{"compound": "amorphous SiO2 with 4.1 OH groups/nm²", "system": "C atom (in C3H9HfNO; bonded to 3 H and C) of the adsorbed product of the step (O)2Hf(NEtMe)2* + H2O → (O)2Hf(NEtMe)(OH)* + HNEtMe (earlier: Hf(NEtMe)4 binds at O-H and loses NEtMe as HNEtMe, then the grafted group loses NEtMe as HNEtMe to another O-H), coverage 0.69 per nm²", "method": "r²SCAN+rVV10", "remark": "one small patch, and a learned potential made the glass; the surface is metastable, as it has a lower form; the product may have lower forms", "d_C-H [Å]": 1.09, "bond length d(C-C) [Å]": 1.52, "Δz above the uppermost heavy atom of the adsorbate-free surface [Å]": 0.9}